Sc2ZrNiCu2Ga3 in Cm | HSE06 | calculated bandgap energy: 0.00 eV
orthorhombic Fr3KBrCl3 in Amm2, orthorhombic | r2SCAN+rVV10 | calculated bandgap energy: 4.53 eV
orthorhombic Ba2ZnAl in Imm2, orthorhombic, (100) plane strained biaxially by -2.25%, remaining dimensions unchanged | HSE06 | calculated bandgap energy: 0.00 eV
triclinic ordered Zr0.5Ti1.5B in P1, triclinic, P1-type order, 46% pairs of dissimilar atoms | HSE06 | calculated bandgap energy: 0.00 eV
orthorhombic ordered CdS0.25Se0.75 in Pmm2, orthorhombic | HSE06 | calculated bandgap energy: 1.57 eV
tetragonal IrCu in I41/amd, tetragonal | PBEsol | calculated bandgap energy: 0.00 eV
monoclinic SO3 in P21/c, monoclinic | r2SCAN+D4 | calculated bandgap energy: 6.14 eV
tetragonal AgGa2PSe2 in I-4m2, tetragonal, (001) plane strained biaxially by +1%, remaining dimensions unchanged | HSE06 | calculated bandgap energy: 1.23 eV
CeTeF in P4/nmm | LDA | calculated bandgap energy: 0.00 eV
trigonal Li3AcBi2 in P-3m1, trigonal | HSE06 | calculated bandgap energy: 0.55 eV
UNI, isolated sheet | HSE06 (remark: doubtful) | calculated bandgap energy: 0.69 eV
pyrite-type SiN2 | GFN1-xTB (tight binding) | calculated bandgap energy: 6.99 eV
ScAg3As2O8 in C2/m, +2.4% biaxial strain in the (100) plane, other dimensions held | HSE06 | calculated bandgap energy: 2.72 eV
rhombohedral CdFeC2O6 in R-3, rhombohedral | r2SCAN+rVV10 | calculated bandgap energy: 0.00 eV
monoclinic SnAs in C2/m, monoclinic | SCAN | calculated bandgap energy: 0.17 eV
tetragonal Fe3Ir in P4/mmm, tetragonal, (001) in-plane biaxial strain of +3.6% | WC | calculated bandgap energy: 0.00 eV